First-principles data

## 1T-TaTe2 (P-3m1), no spin
r²SCAN+rVV10 results
crystal density: 8.83 g/cm^3
cohesion energy: 4.84 eV/atom
density of states at the Fermi energy: 0.588 per eV per atom
experimental value: TaTe2 (monoclinic, C2/m): density = 9.4 g/cm³ (298 K)

## ordered Mg0.75Cd0.25Se (P-43m, no. 215)
r²SCAN+rVV10 results
crystal density: 3.91 g/cm^3
energy above the convex hull of competing phases: 19 meV per atom
cohesion energy: 3.47 eV/atom